First-principles data

Formula  Space group  Functional  Result
Rb2NaAsF6  Fm-3m, cubic  r²SCAN  formation energy from the elements -2.69 eV per atom
(10-2) V3Si2O8 surface  P21/c, monoclinic  r²SCAN  surface energy γ 1.04 J m⁻²
SrCaGe  Pnma, orthorhombic  r²SCAN  ρ 3.64 g/cm³; energy above the lowest-energy combination of other phases -32 meV atom⁻¹; E_coh per atom 3.32 eV per atom
Mn2Si  P63/mmc, hexagonal  r²SCAN  formation energy from the elements -0.26 eV per atom